Simulation summary

Task: estimate the HISS + transition-state theory with r2SCAN prefactors result for an O vacancy holding two H in amorphous In-Ga-Zn oxide (In:Ga:Zn = 4:2:3) (site-averaged) (remark: a learned potential made the glass; not checked against measurements; in r2SCAN it would probably ionise first at some sites; a larger cell would probably lower r2SCAN's barrier at some sites).
Answer: log10 rate constant (s⁻¹) for the lowest-barrier conversion of two metal-bound H into one metal-bound H and a hydroxyl, q = 0, T = 100 °C -1.1, log10 rate constant (s⁻¹) for the lowest-barrier conversion of two metal-bound H into one metal-bound H and a hydroxyl, q = 0, T = 250 °C 2.9 and log10 rate constant (s⁻¹) for the lowest-barrier conversion of two metal-bound H into one metal-bound H and a hydroxyl, q = 0, T = 400 °C 5.2

Task: estimate the HISS result for two H atoms trapped in an O vacancy in low-density amorphous InGaZnO4 (ρ = 5.24 g/cm³) (remark: a learned potential made the glass; not checked against measurements).
Answer: transition energy E(+2/0), standard deviation over sites 0.13 eV and transition energy E(+2/0), standard deviation over sites, after any downhill jump in each charge state 0.28 eV

Q: What does r2SCAN+rVV10 give for the reaction Si-O + HF → Si-F + H-O of one molecule with one Si-O bond in amorphous Si2N2O (at one 1.63 Å bond picked for a low transition state, with the attacked Si bonded to 3 O and 1 N, and the leaving O to 2 Si at an angle of 122° to the bond) (remark: not checked against measurements; a learned potential made the glass)?
A: The encounter complex energy relative to the infinitely separated molecule and glass is -0.61 eV.

Q: What does r2SCAN-D4//ωB97X-D3(BJ) give for gaseous FeF (name: iron monofluoride) (remark: the quartet is spin-contaminated, so the true gap may differ much; a ground state's spin is unsure)?
A: The ΔE_elec (quartet − sextet) is 0.31 eV.

Task: estimate the r2SCAN on r2SCAN+rVV10 geometries result for a surface Rh atom (bonded to 9 Rh, and to C of the adsorbate; 0.2 Å above the adsorbate-free surface's top heavy atom; one of 2 alike) beside intact adsorbed CoCp(CO)2 on uncovered (111) face of rhodium (surface coverage 1.01 nm⁻²) (remark: at best metastable, as a reacted form is lower).
Answer: ground-state Bader charge of Rh 0.01 e and q_Bader(Rh) with the core hole (hole charge included) -0.10 e

Q: What does optB86b-vdW give for a 4-layer stack of H-MoTe2 in AbA CaC BcB CbC stacking (stacking listed bottom to top, anions in uppercase) (remark: not checked against measurements)?
A: The Ev vs. top-surface vacuum level is -4.915 eV and the CBM vs. vacuum (top surface) is -4.085 eV.

Q: What does LAK ΔSCF on r2SCAN geometries give for a Zn atom (neighbours O at 1.89 and 1.97 Å; H at 1.59 Å; nearest metal Ga at 3.01 Å; 1.59 Å from the defect) at interstitial H (charge -1; as H on metal; nearest metals Zn at 1.6 Å, In at 2.3 Å, In at 2.6 Å, Ga at 3.4 Å and In at 3.6 Å) in a-In–Ga–Zn–O with cation ratio In:Ga:Zn = 2:2:1 (remark: not checked against measurements; a learned potential made the glass; usually not the lowest form at this charge; without the cell's charged background, about 0.2 eV higher per unit of positive charge)?
A: The core-electron binding energy shift ΔCEBE of Zn 2p from the Zn mean in the defect-free film is 0.68 eV.

Task: estimate the HSE06 on r2SCAN+rVV10 geometries result for La-substituted wurtzite AlN (16.7% cation-site substitution) ((0001) film, -2% biaxial strain, Al40La8N48 SQS cell, homogeneous polarization switching via the h-BN-like structure) (remark: not checked against measurements).
Answer: polarization switching barrier 475.2 meV per formula unit

Task: estimate the PBEsol ΔSCF on r2SCAN+rVV10 geometries result for a Si atom (in Cl2Si; bonded to 2 Cl, and to N and Si of the surface) of reacted SiCl2 (turned into Cl2H2NSi (with NH2 from the slab, on Si)) on β-Si3N4 (0001) with surface densities of 6.0 nm⁻² for NH2 and 6.0 nm⁻² for NH (surface coverage 0.67 nm⁻²) (remark: its lab check passed, but had no case like this; other products may be lower).
Answer: silicon 2p3/2 ionisation energy referred to the adsorbate-free surface's vacuum level after calibration against a single measured line 105.70 eV and Si 2p3/2 binding energy shift relative to the substrate peak 1.15 eV

Q: What does ωB97M-V//ωB97X-D3(BJ) give for gaseous HfCl3(CO) (name: carbonyltrichlorohafnium) (remark: not checked against measurements)?
A: The AEA is 2.15 eV.

Task: estimate the r2SCAN on r2SCAN+rVV10 geometries result for a C atom (bonded to H and 2 C; one of 5 alike) of intact adsorbed MgCp2 on bare AlN(10-10) (coverage 1.08 per nm²) (remark: partly dissociated, with a bond stretched by over 18%).
Answer: ground-state Bader charge of C -0.17 e, q_Bader(C) with the core hole (hole charge included) -1.25 e, screening electrons gained by the adsorbate with the core hole (Bader count, which overstates charge transfer) 0.19 and peak-to-peak variation of the initial-state carbon 1s shift among like atoms 0.46 eV

Task: estimate the r2SCAN+rVV10 result for the (111) surface of cubic bixbyite In2O3, initially clean, following adsorption of 10.1 HF nm⁻² (cell area 1.78 nm²) (remark: a rebuilt layer, which a real surface needn't reach; from a provisional projection).
Answer: mean O–In back-bond ICOHP on the unmodified surface (bonds that stay intact, surface O later lifted and bonded to 2 added H) -4.21 eV and average ICOHP of the intact O–In back bonds after modification for a lifted surface O atom bonded to 2 added H -3.46 eV

Q: What does r2SCAN on HSE06 geometries give for a nitrogen-for-oxygen substitution (NO) in tetragonal rutile stannic oxide (charge +1, spin 1, about Cs symmetry, nucleus: N with 3 Sn at 2.14 to 2.43 Å, part of the defect and with the most spin) (remark: this charge is never the stable one)?
A: The CQ(¹⁴N) is -4.70 MHz and the spin density integrated over the atom's Voronoi cell is 1.587 electrons.

Q: What does a collision-limit estimate on PBE0-D3(BJ) give for the gas-phase reaction GeHI3 → GeI3 + H (remark: not checked against measurements)?
A: The upper-limit estimate of log10(k∞ / s⁻¹) at T = 200 °C is -13.6, the upper-limit estimate of log10(k∞ / s⁻¹) at T = 300 °C is -8.3 and the upper-limit estimate of log10(k∞ / s⁻¹) at T = 400 °C is -4.6.

Q: What does detailed balance with unit sticking on optB88-vdW//rev-vdW-DF2 give for cyclopentadiene (C5H6) on the mixed Si/Ti termination of Ti5Si3(0001) (remark: the same calculation in rev-vdW-DF2 missed its lab check on binding energies; the program warned about an electronic state)?
A: The common logarithm of the desorption rate coefficient k_des in s⁻¹ at 200 °C is -4.2, the common logarithm of the desorption rate coefficient k_des in s⁻¹ at 300 °C is -0.4 and the common logarithm of the desorption rate coefficient k_des in s⁻¹ at 400 °C is 2.3.

Task: estimate the ωB97M-V//ωB97X-D3(BJ) result for the reaction SeH(SH)(g) + e⁻ → Se(SH)⁻(g) + H(g) (remark: not checked against measurements).
Answer: 0 K thermochemical limit for the reaction 0.91 eV

Q: What does PBE0-D3(BJ)/SMD//B3LYP-D4 give for the breaking of the germanium-germanium bond in Ge(OH)3-GeH3 (a molecular model of germanium) by the OH⁻ ion in water (associative pathway, 3 additional explicit waters, etchant concentration 1 mol/L) (remark: this method missed its lab check)?
A: The free energy of the product complex with respect to the isolated reactants at 25 °C is 7.6 kJ/mol.

Q: What does ωB97M-V//ωB97X-D3(BJ) give for the gas-phase dissociation LiH⁺ (in loosely held pieces) → Li⁺ + H (remark: not checked against measurements)?
A: The dissociation energy at 0 K is 0.08 eV.

Q: What does r2SCAN with HSE06 band edges give for a bismuth-for-gallium substitution (BiGa) in wurtzite gallium(III) nitride (P6_3mc) (remark: spin-orbit coupling matters here, and is left out; the host's gap may be too narrow)?
A: The (+2/+1) level relative to the valence band maximum is 1.23 eV, the (+2/+1) level's depth below the conduction band minimum is 1.99 eV, the (+1/0) level relative to the valence band maximum is 1.96 eV and the (+1/0) level's depth below the conduction band minimum is 1.25 eV.

Task: estimate the PBE0-D3(BJ)//ωB97X-D3(BJ) result for gaseous TiH (name: titanium monohydride) (remark: not checked against measurements).
Answer: vertical IP 6.71 eV, IP_ad 6.70 eV, electron affinity (vertical) 0.55 eV, AEA 0.57 eV and vertical detachment energy of the anion 0.60 eV

Q: What does PBE0-D4//rev-vdW-DF2 give for solid Si6Cl12 (SMILES Cl[Si]1(Cl)[Si](Cl)(Cl)[Si](Cl)(Cl)[Si](Cl)(Cl)[Si](Cl)(Cl)[Si]1(Cl)Cl) (crystalline molecular solid, C2/c symmetry, primitive-cell Z = 2) (remark: the same calculation in rev-vdW-DF2 missed its lab check on differences between like compounds)?
A: The ΔE_sub (static, no vibrations) is 112.5 kJ/mol, the molar enthalpy of sublimation at T = 298 K is 107.6 kJ/mol and the D4 dispersion contribution to the static sublimation energy is 136.1 kJ/mol.

Task: estimate the rev-vdW-DF2 result for the reaction MoO(acac)2(OH)* → MoO(acac)2* + OH* on Mo(321) (acac: acetylacetonate) (remark: this method missed its lab check).
Answer: transition-state energy relative to the adsorbed reactant 0.25 eV

Task: estimate the GGA-PBEsol result for In-substituted Al0.83Sc0.17N in the layered hexagonal phase, kept flat, with In at 16.7% cation-site occupancy (fully relaxed, single Al32Sc8In8N48 SQS) (remark: not checked against measurements).
Answer: energy relative to the wurtzite phase 183.1 meV per formula unit

Q: What does CCSD(T)//PBE0-D3(BJ) give for the gas-phase reaction InMe2(Me-amd) → InMe2 + Me-amd (Me-amd: N,N'-dimethylacetamidinato) (remark: not checked against measurements; the program warned about an electronic state)?
A: The bond dissociation enthalpy, ΔH_298 is 377.1 kJ/mol.